First-principles data

hydrogenated amorphous carbon (a-C:H) with 36% H (modelled as C96H54), one N2 molecule, at one cell's lowest site, centred 2.15 Å from the nearest atom of the undisturbed glass, closest contact N to H 2.16 Å / rev-vdW-DF2 on r2SCAN+rVV10 geometries (remark: not checked against measurements; the glass is a bond-switching model; for the intact gas, which may also react with the glass) / incorporation energy E_inc (free-gas reference, negative means bound) 0.26 eV